Calculated properties

## reaction Si2H6* → 2 SiH3* on Si-terminated tetragonal MoSi2(112) precovered with 4.0 N(CH3)2 per nm², in-plane cell area 1.24 nm²
harmonic transition-state theory on RPBE//rev-vdW-DF2 results
remark: the barrier may be too high, as the path starts above the reactants' lowest state
log10(reaction probability per collision from the gas) at 300 °C, site blocking by the layer ignored: -28.9

## CH₃CH₂I* → CH₂CH₂I* + H* on EtCp-precovered Ir(111) (1.9 EtCp/nm²), in-plane cell area 1.61 nm²
harmonic transition-state theory on RPBE//rev-vdW-DF2 results
remark: any barrier to entering the layer is left out; further bonds break past the saddle
log10(reaction probability per collision from the gas) at 300 °C, site blocking by the layer ignored: -6.6

## the reaction H2O* → OH* + H* on Ru(0001) precovered with 9.8 CO per nm², 1.02 nm² cell
harmonic transition-state theory on r²SCAN+rVV10//rev-vdW-DF2 results
remark: the same calculation in rev-vdW-DF2 missed its lab check on clean surfaces' barriers; any barrier to entering the layer is left out
log10(reaction probability per collision from the gas) at 300 °C, site blocking by the layer ignored: -4.2

## step HCl* → Cl* + H* on the Al-terminated Al₃Ti(110) surface with a Cl precoverage of 11.4 nm⁻², in-plane cell area 1.4 nm²
harmonic transition-state theory on rev-vdW-DF2 results
remark: this method missed its lab check on clean surfaces' barriers; the layer has a lower arrangement that the search missed; the surface itself rearranges; counts from the reactant's rearranged layer; the top may be too high, as its layer is in a higher form than the reactant's; may include a further rebuilding of the surface
log10(reaction probability per collision from the gas) at 300 °C, site blocking by the layer ignored: -4.7

## SiH₃Cl(ad) → SiH₂Cl(ad) + H(ad) on Ni/Si-terminated NiSi(111) precovered with 7.8 × 10¹⁴ Ni atoms/cm², in-plane cell area 1.16 nm²
harmonic transition-state theory on RPBE//rev-vdW-DF2 results
remark: the saddle is mainly another motion than the bond's breaking
log10 γ at 300 °C, γ = reaction probability per gas-surface collision: 0.0

## SiH₂Cl₂* dissociation to SiHCl₂* + H* over Si-precovered, Si-terminated tetragonal WSi₂(112) (14.5 adatoms/nm²), in-plane cell area 1.24 nm²
harmonic transition-state theory on rev-vdW-DF2 results
remark: this method missed its lab check on clean surfaces' barriers; the surface itself rearranges; the layer rearranges into a lower form than its reference; the search may have missed a lower arrangement of the layer
log10 γ at 300 °C, γ = reaction probability per gas-surface collision: -1.6

## dissociation of adsorbed SiHCl₃ into SiHCl₂* and Cl* on Si-terminated CoSi₂(111) bearing 3.4 acetylacetonate per nm², 1.49 nm² cell, acac: acetylacetonate
harmonic transition-state theory on r²SCAN+rVV10//rev-vdW-DF2 results
remark: the same calculation in rev-vdW-DF2 missed its lab check on clean surfaces' barriers; the layer has a lower arrangement that the search missed; the barrier may be too high, as the path starts above the reactants' lowest state; counts from the reactant's rearranged layer; the top may be too high, as its layer is in a higher form than the reactant's; the barrier may be too low, as DFT didn't follow the whole path
log10(reaction probability per collision from the gas) at 300 °C, site blocking by the layer ignored: -19.1

## reaction Rh(CH2CHCH2)(CO)2* → Rh(CO)2* + CH2CHCH2* on Si-terminated MnP-type RhSi(011) (axes b < a < c) precovered with 7.6 I per nm², in-plane cell area 1.58 nm²
harmonic transition-state theory on optB88-vdW//rev-vdW-DF2 results
remark: the same calculation in rev-vdW-DF2 missed its lab check on clean surfaces' barriers; the surface itself rearranges; the layer rearranges into a higher form than its reference, and a lower one may exist; only an estimate, as no saddle converged; may be too fast, as any rise to the separated fragments isn't counted
log10(reaction probability per collision from the gas) at 300 °C, site blocking by the layer ignored: -24.2

## surface reaction Si₂Cl₆* → SiCl₂SiCl₃* + Cl* on silicon-terminated TaSi₂(10-12) precovered with 6.5 CH₃O/nm², in-plane cell area 1.53 nm²
harmonic transition-state theory on RPBE//rev-vdW-DF2 results
remark: the surface itself rearranges; the barrier may be too low, as DFT didn't follow the whole path; may be too fast, as any rise to the separated fragments isn't counted
log10(reaction probability per collision from the gas) at 300 °C, site blocking by the layer ignored: -22.5

## N₂H₄* → NH₂NH* + H* on EtCp-precovered Rh(211) (1.7 EtCp/nm²), in-plane cell area 1.78 nm²
harmonic transition-state theory on optB88-vdW//rev-vdW-DF2 results
remark: the same calculation in rev-vdW-DF2 missed its lab check on clean surfaces' barriers; any barrier to entering the layer is left out
log10(reaction probability per collision from the gas) at 300 °C, site blocking by the layer ignored: 0.0

## chlorine loss from adsorbed Ti(CH₃)Cl₃ (Ti(CH₃)Cl₃* → Ti(CH₃)Cl₂* + Cl*) on the Si-terminated C54-TiSi₂(111) slab carrying 8.8 preadsorbed CH₃/nm², in-plane cell area 1.36 nm²
harmonic transition-state theory on RPBE//rev-vdW-DF2 results
remark: the barrier may be too high, as the path starts above the reactants' lowest state; the surface itself rearranges; the layer rearranges into a higher form than its reference, and a lower one may exist; may include a further rebuilding of the surface; may be too fast, as any rise to the separated fragments isn't counted
log10(reaction probability per collision from the gas) at 300 °C, site blocking by the layer ignored: -36.9

## reaction CH₃CH(CH₃)OH* → CH₃CH(CH₂)OH* + H* on Mo(110) with 1.1 toluene per nm² preadsorbed, in-plane cell area 1.75 nm²
harmonic transition-state theory on RPBE//rev-vdW-DF2 results
remark: any barrier to entering the layer is left out; may be too fast, as any rise to the separated fragments isn't counted
log10(reaction probability per collision from the gas) at 300 °C, site blocking by the layer ignored: -12.0

## dissociation of adsorbed SiHCl₃ into adsorbed SiHCl₂ and Cl on the F-covered, Si-terminated NbSi₂(10-12) surface (16.3 F nm⁻²), in-plane cell area 1.53 nm²
harmonic transition-state theory on rev-vdW-DF2 results
remark: this method missed its lab check on clean surfaces' barriers; the layer has a lower arrangement that the search missed; the barrier may be too high, as the path starts above the reactants' lowest state; the surface itself rearranges; the layer rearranges into a higher form than its reference, and a lower one may exist; may include a further rebuilding of the surface
log10(reaction probability per collision from the gas) at 300 °C, site blocking by the layer ignored: -39.1

## the reaction AlH(CH3)2* → Al(CH3)2* + H* on Al/Ni-terminated NiAl(110) precovered with 7.5 Cl per nm², 0.94 nm² cell
harmonic transition-state theory on optB88-vdW//rev-vdW-DF2 results
remark: the same calculation in rev-vdW-DF2 missed its lab check on clean surfaces' barriers; the saddle has no imaginary mode on a rigid slab; the saddle is mainly another motion than the bond's breaking
log10(reaction probability per collision from the gas) at 300 °C, site blocking by the layer ignored: 0.0

## reaction Cu(Me-amd)* → Cu(CH3NC(CH3)NCH2)* + H* on Al-terminated θ-CuAl2(001) precovered with 15.7 Al per nm², 1.46 nm² cell, Me-amd: N,N'-dimethylacetamidinate
harmonic transition-state theory on optB88-vdW//rev-vdW-DF2 results
remark: the same calculation in rev-vdW-DF2 missed its lab check on clean surfaces' barriers; the surface itself rearranges; no saddle was found on the path; may be too fast, as any rise to the separated fragments isn't counted
log10 γ at 300 °C, γ = reaction probability per gas-surface collision: 0.0

## dissociation of adsorbed Si₃H₈ into SiH₃SiH₂SiH₂* and H* on Ni-terminated δ-Ni₂Si(100) (lattice parameters b < a < c) bearing 5.7 Cl atoms per nm², in-plane cell area 1.05 nm²
harmonic transition-state theory on optB88-vdW//rev-vdW-DF2 results
remark: the same calculation in rev-vdW-DF2 missed its lab check on clean surfaces' barriers
log10(reaction probability per collision from the gas) at 300 °C, site blocking by the layer ignored: 0.0